Computed values

crystal; space group; case; functional; remark; result
AlB2-type zirconium boride; -; -; HISS; -; density of states within about 0.2 eV of the Fermi level 0.079 states/eV per atom
tetragonal HgAg2SiS4; I-42m, no. 121; -; DFT (PBEsol); without LO-TO splitting; highest zone-center phonon frequency 496 cm-1
TiSi3C4; P3m1; -; DFT (PBEsol); -; "hole mass (harmonic mean over directions) 0.724 m_e; shear modulus (Hill average) 90.17 GPa; Young's modulus (Hill average) 235.9 GPa; elastic constant C11 415.2 GPa; elastic constant C12 112.1 GPa"
gamma-TaNO; -; (001) in-plane biaxial strain of -2.4%, no out-of-plane cell relaxation; CHGNet 0.3.0+D3(BJ) (machine-learned potential); -; "energy relative to the unstrained cell 22.70 meV/atom; mean in-plane stress, positive in tension -11.96 GPa"
tetragonal copper tetraiodomercurate; P-42m, no. 111; -; GFN1-xTB (tight binding); doubtful; hole mass (harmonic mean over directions) 1.581 m_e
rhombohedral InCaSeS; R3m, no. 160; at the lattice parameters of CaYSeS; r2SCAN meta-GGA; without LO-TO splitting; highest zone-center phonon frequency 241 cm-1
orthorhombic Al2TaTi; Cmmm, no. 65; -; PET-OMAD-S (machine-learned potential); -; formation energy -0.33 eV/atom
Ba4Te3O; Pm-3m; -; evGW@r2SCAN; -; computed band gap 1.71 eV